Computed values

Y4Ni3Pt (Pm), (100) surface, ending in YPt over YNi | DFT-r2SCAN | work function 3.13 eV
BaPdSn3(101) slab (I4mm), outermost layer Sn, subsurface Pd | DFT-r2SCAN | work function 4.50 eV
Zr3Fe3GaGe2(10-10) slab (P-62m), outermost layer Zr, subsurface Ge | DFT-r2SCAN | work function 3.69 eV
Zr3Zn3N (Fd-3m), (111) surface, ending in Zn over 3 Zr | DFT-r2SCAN | work function 3.64 eV